When iron diffusion via vacancies in HfC [Fm-3m] (replacing hafnium, with a hafnium-site vacancy as its partner) is calculated with optB86b-vdW on r2SCAN geometries, the Fe magnetic moment at the saddle point is 1.44 Bohr magnetons.